DFT results

Formula	Symmetry	Method	Result
intermetallic Cs2PtHg	Fm-3m	r2SCAN+rVV10	volume 35.3 Å³/atom
gadolinium tantalum nitride GdTaN2	P63/mmc	DFT (r2SCAN)	K0 254 GPa
CsThBrCl4	Pnma	DFT (r2SCAN)	magnetization M 0.00 μB per atom
TlF	Pbcm	PBE0	magnetization M 0.00 μB per atom
titanium copper silicide TiCuSi	P-62m	DFT (r2SCAN)	density 5.65 g/cm³; formation energy with respect to competing phases 25 meV atom⁻¹; cohesive energy (E_coh) 4.96 eV atom⁻¹; density of states at the Fermi level 0.26 per eV per atom
BaRhO3	Pm-3m	DFT (PBEsol)	max. atomic moment 0.59 μB; magnetic polarization J 0.22 T; absolute spin polarisation at the Fermi level 48 %; energy of the lowest non-ferromagnetic order relative to the ferromagnetic state 13 meV per magnetic atom
strontium cobalt nitride SrCoN	Pbcm	DFT (r2SCAN)	magnetization M 0.00 μB per atom
thallium chromium sulfide TlCrS2	R-3m	DFT (r2SCAN)	density 6.41 g/cm³; formation energy with respect to competing phases 17 meV atom⁻¹; cohesive energy (E_coh) 3.70 eV atom⁻¹